* Fm-3m CaF2(110) on Pnma YScO3(100): r2SCAN+rVV10 with HSE06 band edges E_v(CaF₂) - E_v(YScO₃) -3.09 eV, E_c(CaF₂) - E_c(YScO₃) 0.0953 eV
* lead fluoride (110) [Fm3̄m] deposited on Sr₃GeO (100) [Pnma]: r2SCAN+rVV10 interface separation energy 1.96 J/m², minimum atom–atom distance between film and substrate 2.32 angstrom, interfacial dipole 0.613 eV
* Ge1 Sc2 (space group Pnma, orthorhombic), partner: Mg(0001), face: (2 1 0): PBEsol DFT-PBEsol W_adh for the interface with Mg(0001) 1.57 J/m²
* PrPt₂ (100) [Fd3̄m] deposited on dihafnium sulfide (0001) [P6₃/mmc]: r2SCAN+rVV10 interface separation energy 3.77 J/m², minimum atom–atom distance between film and substrate 2.55 angstrom, contact potential difference -0.238 eV
* BaCu₂O₂ (100) [I4₁/amd] deposited on tantalum(V) nitride (110) [Cmcm]: r2SCAN+rVV10 interface separation energy 1.47 J/m², minimum atom–atom distance between film and substrate 1.94 angstrom, interfacial dipole -2.16 eV
* Ta₂Se₃ (101̄) [P2₁/m] deposited on tungsten carbide (112̄0) [P6̄m2], coincidence cell 3: r2SCAN+rVV10 interface separation energy 1.25 J/m², minimum atom–atom distance between film and substrate 2.52 angstrom, contact potential difference -0.167 eV
* Ca₃SnO (110) [Pm3̄m] deposited on cadmium selenide (112̄0) [P6₃mc]: r2SCAN+rVV10 interface separation energy 1.08 J/m², minimum atom–atom distance between film and substrate 2.73 angstrom, interfacial dipole -1.98 eV
* Al2 Ga2 La1 (space group I4/mmm, tetragonal), (103) facet: r2SCAN surface energy σ 0.82 J/m²